Calculated properties

With r2SCAN, we obtain for an O atom (neighbours Ga at 1.86 Å (which has 4 O), Ga at 1.89 Å (3 O), Zn at 2.11 Å (3 O), Zn at 2.11 Å (4 O); 3.13 Å from the defect) at an O vacancy holding one H (charge -1; as H on metal; the missing O was bonded to 3 In and 1 Ga; nearest metals Ga at 1.9 Å, In at 2.6 Å, In at 2.7 Å, In at 3.1 Å and Ga at 3.2 Å) in reduced-density amorphous InGaZnO4 (ρ = 5.53 g cm⁻³) (remark: such values missed their lab check; a learned potential made the glass; metals trap two of the electrons, and in HSE06 such forms are almost never as stable as charge +1; includes a lasting rearrangement of the glass) a quadrupole coupling C_Q of ¹⁷O of 3.87 MHz and a field-gradient asymmetry η of 0.60.

With transition-state theory on optB88-vdW//r2SCAN+rVV10, we obtain for the reaction Ru(EtCp)* + H2 → RuH* + EtCpH on methylated amorphous SiO2 (a model of SiOCH), with 2.8 Si-CH3 and 1.4 OH per nm², carrying the product of O-H* + Ru(EtCp)2 → O-Ru(EtCp)* + EtCpH (cell footprint 1.45 nm², gas pressure set to 10 Pa) (remark: not checked against measurements; a lower path may exist; a spin crossing wasn't calculated; one patch of a glass that a learned potential made; the precursor's own reaction is doubtful; the slab may have a lower form) a Arrhenius activation energy of the reaction from the adsorbed state (250 °C) of 1.72 eV, a log10 of the rate constant of the reaction from the adsorbed state in s⁻¹ (250 °C) of -3.2 and a log10 of the forward rate per site in s⁻¹, ignoring the reverse reaction (250 °C) of -10.6.

With rev-vdW-DF2//r2SCAN+rVV10, we obtain for the ligand transfer F* + HCl → Cl* + HF, which hands Cl to a top Hf atom (originally bonded to 5 F and 3 O) on fluorinated m-HfO2(-111) with 18.3 F/nm² (1.31 nm² slab cell) (remark: r2SCAN+rVV10 missed its lab check on barriers; a higher saddle may lie on the way; no saddle was found; the ligand ends on another atom; the starting site has a lower form; the surface is metastable, as it has a lower form) an overall barrier (largest rise from any state to a later one, desorption included) of 0.73 eV.

With harmonic transition-state theory on optB88-vdW//rev-vdW-DF2, we obtain for the reaction cyclo[C(CHC)CHCHCHCHCH]* → cyclo[C(CHC)CHCCHCHCH]* + H* on Ru(0001) (remark: the same calculation in rev-vdW-DF2 missed its lab check on barriers) a log10 of the forward rate constant in s⁻¹ (200 °C) of 4.8, a log10 of the forward rate constant in s⁻¹ (300 °C) of 6.2, a log10 of the forward rate constant in s⁻¹ (400 °C) of 7.3 and a log10 of the backward rate constant in s⁻¹ (300 °C, per site at unit coverages) of 8.4.

With transition-state theory on r2SCAN+rVV10, we obtain for the reaction AsH2* → AsH* + H* (decomposition of an adsorbed fragment; the group's H moves to a surface Si atom that is two bonds from its site, and its As atom bonds to a surface Si atom that is two bonds from its site) at the two atoms of one dimer (Si-AsH2 and Si-H) on clean Si(001)-(2×1) apart from the reaction site (in-plane supercell area 2.36 nm²) (remark: this method missed its lab check on barriers; a bare dimer is flat rather than buckled in some state; a spin crossing wasn't calculated) a log10 of the rate constant of crossing the barrier in s⁻¹ (400 °C) of 8.5, a log10 of the rate constant of crossing the barrier in s⁻¹ (600 °C) of 9.5, a log10 of the rate constant of crossing the barrier in s⁻¹ (800 °C) of 10.1 and a log10 of the rate constant of crossing the barrier in s⁻¹ (1000 °C) of 10.6.